Calculated properties

Calculations on TiSi2O6 (C222) (P2 order with 33% unlike pairs) with SCAN (remark: doubtful: it includes the strain energy of another functional's geometry) yield a total energy with respect to the C222 configuration with 67% unlike-atom pairs of 13.05 meV/atom.